Simulation summary

DFT-PBEsol run on ZrNi2As2 (I4/mmm) (remark: without LO-TO splitting) finished: highest-frequency Γ mode without LO–TO splitting = 284 cm-1
r2SCAN+D3(BJ) run on TaTiMoS6 (P3m1) (remark: without LO-TO splitting) finished: highest-frequency Γ mode without LO–TO splitting = 449 cm-1
DFT (r2SCAN) run on ordered InAs0.25Sb0.75 (Pmm2), biaxially strained by +2% in the (001) plane, cell otherwise fixed (remark: without LO-TO splitting) finished: highest-frequency Γ mode without LO–TO splitting = 191 cm-1
DFT-PBEsol run on InGa4PBi4 (R3m), at the lattice parameters of InGa4PSb4 (remark: without LO-TO splitting) finished: highest-frequency Γ mode without LO–TO splitting = 315 cm-1
DFT (r2SCAN) run on AgPN2 (I-42d) (remark: without LO-TO splitting) finished: highest-frequency Γ mode without LO–TO splitting = 1099 cm-1
GAM run on LaIrNi (P-6m2) (remark: without LO-TO splitting) finished: highest-frequency Γ mode without LO–TO splitting = 232 cm-1
hybrid DFT (HSE06) run on Al4NPAs2 (P-42m), under biaxial strain of +1% in the (001) plane (remark: without LO-TO splitting) finished: highest-frequency Γ mode without LO–TO splitting = 502 cm-1
DFT-PBEsol run on Ti3ZnO (P63/mmc) (remark: without LO-TO splitting) finished: highest-frequency Γ mode without LO–TO splitting = 702 cm-1
DFT-PBEsol run on Na2Pb2S3 (C2/m) (remark: without LO-TO splitting) finished: highest-frequency Γ mode without LO–TO splitting = 251 cm-1
DFT (LDA) run on CuHg2AlSe4 (I-42m) (remark: without LO-TO splitting) finished: highest-frequency Γ mode without LO–TO splitting = 350 cm-1
DFT-PBEsol run on BaPbCdO2Cl2 (Cm), at the lattice parameters of SrPbCdO2Cl2 (remark: without LO-TO splitting) finished: highest-frequency Γ mode without LO–TO splitting = 538 cm-1
HSE06+D3 run on Se (P3221) (remark: without LO-TO splitting) finished: highest-frequency Γ mode without LO–TO splitting = 290 cm-1 [measured: Se (trigonal, P3121): highest zone-centre phonon = 237 cm⁻¹ (A1 Raman)]
DFT (r2SCAN) run on La2InGe3Al4 (Amm2) (remark: without LO-TO splitting) finished: highest-frequency Γ mode without LO–TO splitting = 305 cm-1
hybrid DFT (HSE06) run on MoGe2 (P6222) (remark: without LO-TO splitting) finished: highest-frequency Γ mode without LO–TO splitting = 268 cm-1
DFT (r2SCAN) run on Si3CSn2 (Imm2), under biaxial strain of -0.75% in the (100) plane (remark: without LO-TO splitting) finished: highest-frequency Γ mode without LO–TO splitting = 533 cm-1
HISS run on ordered MgTe0.25Se0.75 (Pm-3m), under biaxial strain of -1% in the (111) plane (remark: without LO-TO splitting) finished: highest-frequency Γ mode without LO–TO splitting = 280 cm-1
SevenNet-l3i5 (machine-learned potential) run on Cu2HgSiSeTe3 (Cm) (remark: without LO-TO splitting) finished: highest-frequency Γ mode without LO–TO splitting = 346 cm-1
hybrid DFT (HSE06) run on Cu2ZnSiS2Te2 (C2), under biaxial strain of -0.75% in the (001) plane (remark: without LO-TO splitting) finished: highest-frequency Γ mode without LO–TO splitting = 485 cm-1
hybrid DFT (HSE06) run on Y2RuSi (P4/mmm) (remark: without LO-TO splitting) finished: highest-frequency Γ mode without LO–TO splitting = 239 cm-1
DFT (r2SCAN) run on Li2SrI4 (C2/m) (remark: without LO-TO splitting) finished: highest-frequency Γ mode without LO–TO splitting = 306 cm-1
hybrid DFT (HSE06) run on Mg3Sc4Cu (P4/mmm) (remark: without LO-TO splitting) finished: highest-frequency Γ mode without LO–TO splitting = 265 cm-1
hybrid DFT (HSE06) run on Au5Tl (Cmmm) (remark: without LO-TO splitting) finished: highest-frequency Γ mode without LO–TO splitting = 119 cm-1
DFT (r2SCAN) run on Nb2AlC (R3m), at the lattice parameters of Nb2GaC (remark: without LO-TO splitting) finished: highest-frequency Γ mode without LO–TO splitting = 633 cm-1
DFT (r2SCAN) run on Zn6HfO8 (Fm-3m) (remark: without LO-TO splitting) finished: highest-frequency Γ mode without LO–TO splitting = 654 cm-1